* Sr2CoO3Cl (space group P4/nmm), spins ferromagnetic: GGA-PBEsol net magnetic moment 0.35 μB/atom